rubidium tin bromide Rb3SnBr6 (R-3, #148), recoil-free γ-ray resonance absorption by tin-119 / r²SCAN+rVV10 / average Mössbauer isomer shift (IS) referenced to CaSnO3 or SnO2 2.64 mm/s